First-principles data

MoNbNi6 [P-6m2]; GGA-PBE; density of states within about 0.2 eV of the Fermi level: 0.723 states/eV per atom
Cu [Fm-3m]; GGA-PBE; density of states within about 0.2 eV of the Fermi level: 0.306 states/eV per atom; mean Fermi velocity: 10.86 10⁵ m/s; shear modulus (Hill average): 49.92 GPa; Young's modulus (Hill average): 133.8 GPa; elastic constant C11: 173.5 GPa; elastic constant C12: 121.8 GPa; vs experimental value: shear modulus = 44 GPa (approximate), Young's modulus = 117 GPa (fcc), C11 = 168.3 GPa (single crystal, 298 K), C12 = 121 GPa (fcc, single crystal, 298 K)
CoNiSn2 [Pmm2], +2.4% [100] uniaxial strain; rVV10; density of states within about 0.2 eV of the Fermi level: 0.646 states/eV per atom; mean Fermi velocity: 2.795 10⁵ m/s; spin polarisation near the Fermi level: -52.10 %; largest spin moment on one atom: 0.396 μB
Fe2PdPt [Pmmm]; BLYP; density of states within about 0.2 eV of the Fermi level: 0.629 states/eV per atom; mean Fermi velocity: 4.481 10⁵ m/s; spin polarisation near the Fermi level: -50.59 %; largest spin moment on one atom: 2.864 μB
IrPtSi2 [P21/m], biaxially strained by -2.4% in the (001) plane; GGA-PBE; density of states within about 0.2 eV of the Fermi level: 0.132 states/eV per atom; energy relative to the unstrained cell: 20.41 meV/atom; mean in-plane stress, positive in tension: -9.413 GPa
HfPd [Cmcm], using the HfAl cell parameters; r²SCAN; density of states within about 0.2 eV of the Fermi level: 0.450 states/eV per atom; mean Fermi velocity: 4.076 10⁵ m/s
GeSi5W3 [Fmm2], P = 4 GPa; SCAN (remark: doubtful: the average over energy may be far from the value at the Fermi level itself, and can even change the other way); density of states within about 0.2 eV of the Fermi level: 0.067 states/eV per atom
HfPd2Se2Te4 [P3m1], (0001) in-plane biaxial strain of +1.6%, no out-of-plane cell relaxation; rSCAN; density of states within about 0.2 eV of the Fermi level: 0.444 states/eV per atom
C2GaInMn6 [P4/mmm], biaxially strained by +3% in the (001) plane; TPSS; density of states within about 0.2 eV of the Fermi level: 0.876 states/eV per atom; spin polarisation near the Fermi level: -29.09 %; largest spin moment on one atom: 2.552 μB
D0a NbNi3; GGA-PBEsol; density of states within about 0.2 eV of the Fermi level: 0.677 states/eV per atom
Ta2MoSi6 [C222]; GGA-PBEsol; density of states within about 0.2 eV of the Fermi level: 0.310 states/eV per atom
Ga2NP [P-6m2]; LDA (remark: doubtful); density of states within about 0.2 eV of the Fermi level: 0.097 states/eV per atom
Au2In3Sb [R3m], biaxially strained by +2% in the (0001) plane; r2SCAN+D3(BJ); density of states within about 0.2 eV of the Fermi level: 0.348 states/eV per atom
Ge2MoSi2Ti [F222]; AM05; density of states within about 0.2 eV of the Fermi level: 0.445 states/eV per atom
Sb2AlAs3 [I-4m2]; GGA-PBEsol; density of states within about 0.2 eV of the Fermi level: 0.307 states/eV per atom
S2TaTe2W [Cm], +3% [010] uniaxial strain; optB88-vdW; density of states within about 0.2 eV of the Fermi level: 0.604 states/eV per atom
AsBInSb [Pmm2]; LDA; density of states within about 0.2 eV of the Fermi level: 0.488 states/eV per atom; mean Fermi velocity: 6.588 10⁵ m/s
O5W2 [Cmmm]; optB88-vdW; density of states within about 0.2 eV of the Fermi level: 0.259 states/eV per atom
N2TaZr [P3m1]; GGA-PBE; density of states within about 0.2 eV of the Fermi level: 0.709 states/eV per atom; mean Fermi velocity: 2.895 10⁵ m/s
Al4Ba [I4/mmm], biaxially strained by +1.5% in the (001) plane; r²SCAN; density of states within about 0.2 eV of the Fermi level: 0.279 states/eV per atom; energy relative to the unstrained cell: 3.267 meV/atom; mean in-plane stress, positive in tension: 1.396 GPa
AgAl7 [P-6m2]; GGA-PBEsol; density of states within about 0.2 eV of the Fermi level: 0.393 states/eV per atom
AlCuPt2 [P4/mmm], +3% uniaxial deformation along [110], cell otherwise fixed; LDA; density of states within about 0.2 eV of the Fermi level: 0.184 states/eV per atom; mean Fermi velocity: 6.152 10⁵ m/s; energy relative to the unstrained cell: 12.94 meV/atom; uniaxial stress, positive in tension: 10.10 GPa
CSiTaV [R3m]; GGA-PBE; density of states within about 0.2 eV of the Fermi level: 0.906 states/eV per atom; mean Fermi velocity: 3.462 10⁵ m/s
orthorhombic GeNi; r²SCAN; density of states within about 0.2 eV of the Fermi level: 0.272 states/eV per atom
Mo4V [Fmmm], -1.5% [100] uniaxial strain; vdW-DF-cx; density of states within about 0.2 eV of the Fermi level: 0.564 states/eV per atom
NiPRe [P-62m], using the MnNiP cell parameters; GGA-PBEsol; density of states within about 0.2 eV of the Fermi level: 0.424 states/eV per atom
HfNTi [Pmn21], +3.6% [010] uniaxial strain; r²SCAN (remark: doubtful: the average over energy may be far from the value at the Fermi level itself, and can even change the other way); density of states within about 0.2 eV of the Fermi level: 0.446 states/eV per atom
B8CrW [C2/m]; PW91; density of states within about 0.2 eV of the Fermi level: 0.110 states/eV per atom
Fe2Ni [I4/mmm]; AM05; density of states within about 0.2 eV of the Fermi level: 0.805 states/eV per atom; mean Fermi velocity: 3.564 10⁵ m/s; spin polarisation near the Fermi level: -14.01 %; largest spin moment on one atom: 2.434 μB
MoReS4 [P-6m2], P = 6 GPa; vdW-DF-C09; density of states within about 0.2 eV of the Fermi level: 0.464 states/eV per atom
SnTe2 [P63mc]; r2SCAN+rVV10 (remark: doubtful); density of states within about 0.2 eV of the Fermi level: 0.331 states/eV per atom
SrHfSb6 [Cm], at 3 GPa; LAK; density of states within about 0.2 eV of the Fermi level: 0.413 states/eV per atom